Simulation summary

Crystal & Symmetry & System & Method & Undoped Seebeck coefficient at 300 K [uV/K] \\
\hline
BiSb$_{3}$Te$_{6}$ & Pm & temperature: 300, bands: hse06 & Boltzmann transport at a constant relaxation time (r²SCAN's bands fitted to HSE06's, with spin-orbit coupling) & 45 \\